DFT results

Task: estimate the r2SCAN+rVV10 result for BeSiP2 (I-42d).
Answer: magnetic moment per atom 0.00 Bohr magnetons per atom

Q: What does DFT (r2SCAN) give for W3ReGa (P4/nmm)?
A: The volume is 15.3 Å^3/atom.

Q: What does DFT (r2SCAN) give for Ti2SnO6 (P4_2/mnm)?
A: The E_f is -2.80 eV per atom.

Q: What does DFT (r2SCAN) give for CdSnSe2 (Pnma)?
A: The magnetic moment per atom is 0.00 Bohr magnetons per atom.

Task: estimate the DFT (r2SCAN) result for interstitial O in Ta11WB6 (Cm).
Answer: excess volume of the cell with one added O atom over the pristine cell 10.7 Å3 and change in total magnetic moment of the cell on adding one O atom 0.00 μB

Task: estimate the DFT (r2SCAN) result for Li6ZnO4(110) (Cmcm) (against: InP) (remark: from the mean of two faces 0.7 eV apart).
Answer: semilocal ionisation potential IP = E_vac − EV 4.42 eV and depth of the conduction band minimum below the vacuum level in semilocal DFT 0.54 eV

Task: estimate the hybrid DFT (HSE06) result for Sm2O2(CO3) (Cmcm) (remark: 4f levels left out).
Answer: calculated minimum direct band gap 5.80 eV

Task: estimate the DFT (r2SCAN) result for MgBe3Te4 (Pmn2_1).
Answer: G-modulus 30 GPa and E-modulus 75 GPa